DFT results

At the r2SCAN-L level, tetragonal RuAl3 [P4_2/mnm] shows a strong-absorption onset (α = 10 μm⁻¹) of 1.139 eV, an optical reflectivity at a wavelength of 589 nm of 43.84 %, a real refractive index (589 nm) of 4.312, an extinction coefficient at 589 nm of 1.579, a real refractive index (193 nm) of 1.340 and an extinction coefficient at 193 nm of 2.614.
At the r²SCAN level, triclinic Bi4YIn3O12 [P1] shows a strong-absorption onset (α = 10 μm⁻¹) of 3.654 eV, an optical reflectivity at a wavelength of 589 nm of 17.47 %, a real refractive index (589 nm) of 2.437, an extinction coefficient at 589 nm of 0.000, a real refractive index (193 nm) of 2.102 and an extinction coefficient at 193 nm of 1.471.
At the MGGAC level, rutile GeO2 [P4_2/mnm] shows a strong-absorption onset (α = 10 μm⁻¹) of 5.546 eV, an optical reflectivity at a wavelength of 589 nm of 9.923 %, a real refractive index (589 nm) of 1.920, an extinction coefficient at 589 nm of 0.000, a real refractive index (193 nm) of 2.132 and an extinction coefficient at 193 nm of 0.233. In experiments on it, the refractive index is 2.016 (crystalline, 6-coordinated Ge, at 589 nm, mean over crystal directions if anisotropic).
According to revTPSS, cubic RhAsS [P2_13] has a strong-absorption onset (α = 10 μm⁻¹) of 1.764 eV, an optical reflectivity at a wavelength of 589 nm of 54.31 %, a real refractive index (589 nm) of 5.684, an extinction coefficient at 589 nm of 2.255, a real refractive index (193 nm) of 1.342 and an extinction coefficient at 193 nm of 2.230.
At the PBEsol level, orthorhombic CaZrO3 shows a strong-absorption onset (α = 10 μm⁻¹) of 4.406 eV, an optical reflectivity at a wavelength of 589 nm of 15.03 %, a real refractive index (589 nm) of 2.266, an extinction coefficient at 589 nm of 0.000, a real refractive index (193 nm) of 2.121 and an extinction coefficient at 193 nm of 1.581. When CaZrO3 (Pnma) is measured, the refractive index is 2.05 (orthorhombic perovskite, at 589 nm, least principal value).
According to PBEsol, rhombohedral Ir4As4TeSe3 [R3] has a strong-absorption onset (α = 10 μm⁻¹) of 1.859 eV, an optical reflectivity at a wavelength of 589 nm of 50.33 %, a real refractive index (589 nm) of 5.677, an extinction coefficient at 589 nm of 1.066, a real refractive index (193 nm) of 1.783 and an extinction coefficient at 193 nm of 2.622.
At the DD-PBE0 level, trigonal Sr3Al3Ge2NbO14 [P321] shows a strong-absorption onset (α = 10 μm⁻¹) of 6.724 eV, an optical reflectivity at a wavelength of 589 nm of 7.053 %, a real refractive index (589 nm) of 1.723, an extinction coefficient at 589 nm of 0.000, a real refractive index (193 nm) of 2.061 and an extinction coefficient at 193 nm of 0.000.
At the r²SCAN level, PbHfO3 [R-3c] shows a strong-absorption onset (α = 10 μm⁻¹) of 3.752 eV, an optical reflectivity at a wavelength of 589 nm of 18.51 %, a real refractive index (589 nm) of 2.510, an extinction coefficient at 589 nm of 0.000, a real refractive index (193 nm) of 2.615 and an extinction coefficient at 193 nm of 1.690.